{"formula": "interstitial H near the interface of amorphous HfO2 on monolayer WSe2", "case": "0.4 Å into the monolayer WSe2 from interface 2, bonded to 1 O at charge +1, bonded to 2 Hf at charge -1", "xc": "HSE06+D3(BJ)", "remark": "one site in one model; a metastable level; its depth differs with its charge; this method missed its lab check", "E(0/-1) − E_v, 1L-WSe2 [eV]": 0.10, "(0/-1) transition level below the conduction band minimum of monolayer WSe2 [eV]": 1.65, "ε(0/-1) − E_VBM, a-HfO2 [eV]": 2.38, "E_C − E_t (0/-1, a-HfO2) [eV]": 3.17}
{"formula": "N vacancy near the h-BN/monolayer WSe2 interface", "case": "1.9 Å into the h-BN from interface 1", "xc": "TASK", "remark": "one site in one model; one charge is only metastable; includes a wider rearrangement of the stack; the same calculation in HSE06 missed its lab check", "E(+1/0) − E_v, 1L-WSe2 [eV]": 1.66}